PBE predicts that a neutral N interstitial in L11 PtCu in R-3m (32-atom cell, Cu-rich) has a ΔE_f of 3.05 eV.
LDA predicts that a (001)-oriented surface of NiCoSi4 in C2/m, monoclinic (thickness t = 6.4 Å) has an E_vac − E_F of 5.18 eV.